According to RPBE on rescaled r2SCAN geometries, a free-standing 0.82 nm diameter [110] nanowire of Ir [Fm-3m] (10 atoms per repeat, 300 K, current along the wire) (remark: not checked against measurements; functionals differ widely on its moments) has a ballistic conductance of 12.3 G₀, a ballistic conductance per unit area of 1.78 ×10¹⁵ S/m², a specific ballistic conductance (G/A) divided by its bulk value of 0.895, a σ/σ_bulk in the constant relaxation time approximation with τ = τ_bulk of 0.396 and a relative contribution of the majority spin channel to the total ballistic conductance of 48 %.

At the TASK level, an O vacancy near the interface of SiO2 on GaN(1-100) (1.4 Å into the amorphous SiO2 from interface 2, at a site bonded to 2 Si) (remark: one site in one model; a metastable level in HSE06; the same calculation in HSE06 missed its lab check) shows an ε(+2/+1) − E_VBM, GaN of 1.57 eV and an ε(+1/0) − E_VBM, GaN of 0.76 eV.

At the PBEsol level, AlN (wurtzite), O content 6.25% of anion sites, compensating cation vacancies 2.08% of cation sites ((0001) film at -1% biaxial strain, Al47N45O3 cell, single domain) (remark: not checked against measurements) shows a piezoelectric coefficient e33 of 1.37 C/m², a piezoelectric coefficient e31 of -0.73 C/m², a piezoelectric coefficient e15 of -0.41 C/m² and an e31,f of -1.13 C/m².

According to transition-state theory on rev-vdW-DF2//r2SCAN+rVV10, the reaction O-H* + Hf(NEtMe)4 → O-Hf(NEtMe)3* + HNEtMe (Hf(NEtMe)4 = tetrakis(ethylmethylamido)hafnium) at a full inhibitor layer of acetylacetone (enol) (bound by Hacac + OH* → C5H7O2* + H2O; 3.3 per nm²), less one molecule per cell, on amorphous HfO2 with 6.7×10¹⁴ OH/cm² (1.19 nm² supercell, gas pressure 10 Pa) (remark: not checked against measurements; crowded by its periodic images; one patch of a glass that a learned potential made; with estimated vibrations) has an activation energy of the reaction from the adsorbed state, from the local Arrhenius slope at 250 °C of 1.95 eV and a log10 of the forward rate constant from the adsorbed state (s⁻¹) at 250 °C of -10.8.

At the r2SCAN + dilute-defect thermodynamics level, a Si vacancy (V_Si) in rhodium silicide [P213, no. 198] (remark: not checked against measurements) shows an effective energy of formation of the defect at low temperature, stoichiometric crystal of 1.12 eV.

According to scalar-relativistic LDA, the isolated neutral F–Fe diatomic system (lowest unrestricted SCF solution located) (remark: unlike r2SCAN's) has a number of spin-up minus spin-down electrons with the atoms 0.4 Å apart of 1.

At the HSE06 level, an As-on-Si substitution next to the O self-interstitial (As_Si–O_i) in quartz (silica) [P3221, no. 154] (charge 0, spin 1/2, about C1 symmetry, nucleus: Si with 4 O at 1.61 to 1.62 Å, 2.98 Å from the atom with the most spin) (remark: the isotropic part lacks core polarization) shows a weakest principal silicon-29 hyperfine coupling of 5.34 MHz, an intermediate-magnitude principal value of the ²⁹Si hyperfine tensor of 6.60 MHz and a largest-magnitude principal component of A(²⁹Si) of 7.14 MHz.

At the scalar-relativistic CCSD(T) level, the isolated neutral Kr–Hf diatomic system (lowest-lying state found, classical elastic scattering, repulsive part of the interaction, vs. relative kinetic energy) (remark: not checked against measurements) shows a momentum-transfer cross section at 100 eV of 5.14 Å², a momentum-transfer cross section at 300 eV of 3.19 Å² and a momentum-transfer cross section at 1000 eV of 1.77 Å².

At the rev-vdW-DF2 level, an ordered monolayer of the carboxylic acid C13H23F3O2 (R-COOH → RCOO* + ½ H2, R = 12,12,12-trifluorododecyl) on bare Ru(0001) (3.97 molecules per nm², 1 per cell) (remark: not checked against measurements) shows a monolayer formation energy per molecule from the uncoated substrate and the vapor (negative values favorable) of -2.29 eV, an areal reaction energy ΔE/A (uncoated surface and gas as reference, ΔE < 0 favorable) of -9.1 eV/nm² and a work function Φ of the uncoated substrate of 5.34 eV.

According to r²SCAN, B on Al's site in alpha-AlF3 [R-3c] has a d_min(B–F), q = +1 of 1.38 Å, a B off-site displacement, q = +1 of 0.62 Å, a d_min(B–F), q = 0 of 1.39 Å, a B off-site displacement, q = 0 of 0.56 Å, a d_min(B–F), q = -1 of 1.47 Å and a B off-site displacement, q = -1 of 0.57 Å.

According to RPBE, C solute at the Σ9 (111)/(-1-15)[1-10] asymmetric tilt GB in fcc Cu (1 solute atom per 1.00 nm²) (remark: only its sign in r2SCAN was checked against measurements) has a Δ(2γ_int) per solute atom in the Rice-Wang model, solute at its most stable site on either fracture surface (negative = embrittling) of -0.34 eV.

At the r2SCAN+rVV10 level, a Hf atom (bonded to 4 F, and to 2 Cl of the surface) of intact adsorbed HfF4 on Cl/Si(100)-(2×1) (1 ML, one Cl per dimer atom) (surface coverage 0.85 nm⁻²) (remark: at best metastable, as a reacted form is lower) shows a shortest Hf–F bond length of 1.88 Å, a max. Hf-F bond distance of 1.96 Å, an adsorbate–surface Hf–Cl bond length of 2.92 Å and a vertical offset Δz from the highest non-H atom of the pre-adsorption surface of 1.6 Å.

According to LAK on r2SCAN geometries, an In atom (bonded to 6 O; 3.99 Å from the defect) at interstitial H (charge -1; as H on metal; nearest metals Ga at 1.6 Å, Zn at 1.9 Å, Zn at 2.3 Å, In at 3.0 Å and Zn at 3.2 Å) in amorphous oxide with a metal composition of In:Ga:Zn = 1:1:2 (remark: such values missed their lab check, which had only other elements; a learned potential made the glass; usually not the lowest form at this charge; includes a lasting rearrangement of the glass; the sign means little, as η is near 1) has a ¹¹⁵In NMR quadrupolar coupling parameter C_Q of 221 MHz.

According to r2SCAN + T-matrix and Boltzmann transport, a Ca-on-In substitution (Ca_In) in indium gallium zinc oxide [R3m, no. 160] (ordered structure, charge state -1, phonon-carrier scattering neglected, directionally averaged) (remark: this method missed its lab check on dopants that give free carriers; the defect's scattering is probably a little low; the real, disordered material conducts heat much less well) has a n_defect for a 10% reduction in κL at room temperature of 1.5e+20 cm⁻³.

At the PBE0-D3(BJ)//ωB97X-D3(BJ) level, the gas-phase ion-pair formation e⁻ + PO(OMe)2 → PO(OMe)⁻ + OCH3⁺ (rearranged) + e⁻ (remark: not checked against measurements) shows a 0 K thermochemical limit for the reaction of 8.86 eV.

According to PBEsol, anatase TiO2 with 2 Ti replaced by Ce in a supercell of 8 formula units (stress-free P-1 structure, single quasirandom configuration, ideal anatase frame with a ≤ b, single-domain state at fixed strain and 0 K) (remark: the same calculation in r2SCAN+rVV10 missed its lab check; the anatase cell is partly reconstructed) has an average static dielectric constant of 51.6, a static dielectric constant along a of 34.2, an εb(0) of 89.1 and a static k value in the c direction of 31.6.

According to harmonic transition-state theory on rev-vdW-DF2, the reaction Mo(C6H6)2* → Mo(cyclo[CCHCHCHCHCH])(C6H6)* + H* on Mo(110) precovered with 1.7 C6H6 per nm² (lateral cell area: 1.75 nm²) (remark: this method missed its lab check on clean surfaces' barriers; may be too fast, as any rise to the separated fragments isn't counted) has a log10(k1/s⁻¹), forward step, T = 200 °C of 6.9, a log10(k1/s⁻¹), forward step, T = 300 °C of 7.9 and a log10(k1/s⁻¹), forward step, T = 400 °C of 8.7.

At the r²SCAN level, interstitial Ca in Al4Ca [I4/mmm] (remark: this method missed its lab check on diffusion in compounds; a lower path may exist) shows a migration barrier in the basal plane of 1.35 eV, an activation enthalpy of diffusion perpendicular to c, ΔHf + ΔHm, at stoichiometry and 300 °C of 5.24 eV, an Em along c of 1.40 eV and a defect formation energy plus migration barrier along the c axis, stoichiometric crystal at 300 °C of 5.28 eV.

According to rev-vdW-DF2, freestanding 2H-WSe2 (monolayer, 2% biaxial tensile strain) with one adsorbed W atom (remark: the same atoms are lower as another defect; such values missed their lab check) has a charge-state transition level (+/0) referenced to the VBM of 0.16 eV, a charge-state transition level (+/0) under the CBM of 1.20 eV, a (+1/0) charge transition level relative to the vacuum level of -5.24 eV, a charge-state transition level (0/-) referenced to the VBM of 1.27 eV, a charge-state transition level (0/-) under the CBM of 0.10 eV and a (0/-1) charge transition level relative to the vacuum level of -4.14 eV.

According to ωB97X-D3(BJ), the gas-phase reaction Si(CH3)3(N(CH3)2) + Si(O)(OSiH3)3 → Si(CH2)(CH3)2(N(CH3)2) + Si(OH)(OSiH3)3 (second reactant: a molecular model of a non-bridging oxygen, which is an Si-O radical; surface modeled: silica) has a S(products) − S(reactants) at 298 K and 1 bar of -1.9 J/(mol K) and a zero-point energy correction to the reaction enthalpy of -4.5 kJ mol⁻¹.

At the a collision-limit estimate on r2SCAN-D4//PBE0-D3(BJ) with Lindemann falloff level, the gas-phase reaction SiI3N(CH3)2 → SiI3NCH3 + CH3 (remark: not checked against measurements; a structure keeps a stray imaginary mode) shows a log₁₀ kub (s⁻¹), upper bound at T = 300 °C and p(N2) = 100 Pa of -9.3.

At the RPBE level, B-for-Si substitution at the β-Si3N4(0001)/Si-terminated CoSi2(111) CSL interface (solute coverage 1 atom per 0.49 nm², 4:1 coincidence cell, 0° rotation, Si3N4 strained -1.2% and -1.2%) (remark: not checked against measurements; an idealized interface, with no sites tried inside the Si3N4) shows an impurity segregation energy at the most favourable site with respect to a substitutional lattice site in bulk CoSi2 (negative = exothermic) of -0.87 eV.

At the ωB97M-V//ωB97X-D3(BJ) level, the gas-phase dissociation Ni(CO)(CNMe)⁺ → Ni(CNMe)⁺ + CO (CNMe: methyl isocyanide) (remark: not checked against measurements; unsure, as CCSD(T) disagrees; the double hybrid and the other functionals disagree) shows a ΔE of dissociation at 0 K of 1.54 eV.

According to r2SCAN+rVV10, one Li atom on free-standing monolayer 1T-SnS2 with one S vacancy in the upper face (where it lands from above, in a periodic sheet of 47 atoms) has a highest occupied eigenvalue aligned to the electrostatic vacuum potential on the atom's side of -5.13 eV and a LUMO energy relative to the vacuum level on the atom's side of -4.80 eV.